First-principles data

formula, functional, remark, result
amorphous Si54Al46 oxynitride with 54% N, r²SCAN+rVV10, a learned potential made the glass, mass density ρm 2.935 g/cm^3; Young's modulus 188 GPa; mean coordination of the cations 4.13; average bond length 1.774 Å; formation energy -2.00 eV/atom
glassy Sn15Ag10Sb25Se50, r²SCAN with HSE06's shift, "a learned potential made the glass; this method failed a lab check: Tauc gap, between like materials", computed band gap energy by the Tauc method 0.897 eV
glassy Ge20Sb50Te30 (at.%), r²SCAN with HSE06's shift, "a learned potential made the glass; this method failed a lab check: Tauc gap, between like materials", computed band gap energy by the Tauc method 0.285 eV
amorphous Sb20Ge14Se66, r²SCAN+rVV10, a learned potential made the glass, mass density ρm 4.693 g/cm^3; Young's modulus 17.0 GPa; average coordination number 2.57; average bond length 2.511 Å; formation energy -0.176 eV/atom